First-principles data

r2SCAN on HSE06 geometries predicts that N substituting for O complexed with C substituting for O in monoclinic ZrO2 (charge +2, spin 1/2, on the O site with 3 Zr at a mean 2.09 Å and the O site with 3 Zr at a mean 2.09 Å, about C1 symmetry, nucleus: Zr with 6 O at 2.04 to 2.29 Å and 1 C at 2.41 Å, 2.41 Å from the atom with the most spin) (remark: hardly checked against measurements for such a metal; the orbital term is left out, and may be large; the isotropic part lacks core polarization; in a test radical the isotropic part was over 25% off the all-electron value) has an axial hyperfine parameter b of ⁹¹Zr (defined by A∥ = a + 2b) of -4.67 MHz.

r2SCAN on HSE06 geometries predicts that Y substituting for Hf complexed with Al substituting for Hf in ZrHfO4 (space group Pc) (polar orthorhombic phase, Hf and Zr in alternate (001) planes, charge -1, spin 1/2, about C1 symmetry, nucleus: Zr with 7 O at 2.06 to 2.33 Å, 3.62 Å from the atom with the most spin) (remark: this charge is never the stable one; the isotropic part lacks core polarization; in a test radical the isotropic part was over 25% off the all-electron value) has an axial hyperfine parameter b of ⁹¹Zr (defined by A∥ = a + 2b) of -0.50 MHz.